Calculated properties

Crystal; Symmetry; System; Method; Result
Al4P3As; Cm; -; RPBE; volume per atom 22.1 Å3/atom
CsInCl4; P4_2/nmc; pressure: 2 GPa; SevenNet-l3i5+D3(BJ) (machine-learned potential); volume per atom 32.5 Å3/atom
CsBaBr3; Pnma; at the lattice parameters of CsSrBr3; DFT (PBE); calculated smallest direct gap 4.782 eV
calomel (mercurous chloride); -; -; LDA (VWN); hole effective mass (harmonic mean over directions) 1.248 m0